Computed values

| formula | symmetry | system | method | remark | result |
|---|---|---|---|---|---|
| Cs3F3O3Te | #146 | - | AM05 | - | calculated largest energy gap near the Fermi level 3.009 eV; calculated energy separation between the highest filled and lowest empty states 3.009 eV |
| Ba2CuO6U | #87 | - | GGA-PBEsol | - | calculated largest energy gap near the Fermi level 0.307 eV; calculated energy separation between the highest filled and lowest empty states 0.307 eV |
| RbKAlF5 | Pmmm | neutral Rb interstitial, 32-atom cell | r2SCAN+rVV10 | doubtful | calculated largest energy gap near the Fermi level 7.020 eV; calculated energy separation between the highest filled and lowest empty states 0.000 eV |
| Ca4ClIN2 | #166 | neutral vacant I site, 32-atom cell | HSE | doubtful: the run may have ended in a false, metastable or unconverged electronic or spin state | calculated largest energy gap near the Fermi level 1.732 eV; calculated energy separation between the highest filled and lowest empty states 0.000 eV; net spin magnetic moment per cell 0.500 μB |
| BaCaSb2Zn | #36 | - | PBEsol+D3 | - | calculated largest energy gap near the Fermi level 0.223 eV; calculated energy separation between the highest filled and lowest empty states 0.223 eV |
| Zn6S5Se | C222 | Ga substituting for Zn (next to 4 S), 1 in 12 | LDA | - | calculated largest energy gap near the Fermi level 1.313 eV; calculated energy separation between the highest filled and lowest empty states 0.000 eV |
| MnO6Ti2Zn | #146 | - | PBEsol+U | - | calculated largest energy gap near the Fermi level 2.563 eV; calculated energy separation between the highest filled and lowest empty states 2.563 eV |
| In5Ga3P4As4 | R3m | Sb substituting for P (site 3 of 4), 1 in 12 | HSE | - | calculated largest energy gap near the Fermi level 0.633 eV; calculated energy separation between the highest filled and lowest empty states 0.633 eV |
| Ag2Br6NaSb | #146 | neutral vacant Ag site (site 2 of 2), 30-atom cell | LDA | doubtful: the moment doesn't fit the electron count, so bands are partly filled on this k-mesh | calculated largest energy gap near the Fermi level 1.980 eV; calculated energy separation between the highest filled and lowest empty states 0.000 eV |
| NaScBi2O6 | R3 | - | GGA-PBEsol | doubtful | calculated largest energy gap near the Fermi level 2.099 eV |
| Ba3O9PbTi2 | #164 | neutral vacant O site (next to 1 Pb and 1 Ti), 30-atom cell | r²SCAN | - | calculated largest energy gap near the Fermi level 2.471 eV; calculated energy separation between the highest filled and lowest empty states 2.471 eV |
| Sc2InAlN4 | Pmm2 | Sn substituting for Sc (site 2 of 4), 25% Sn | HSE | - | calculated largest energy gap near the Fermi level 1.691 eV; calculated energy separation between the highest filled and lowest empty states 0.000 eV |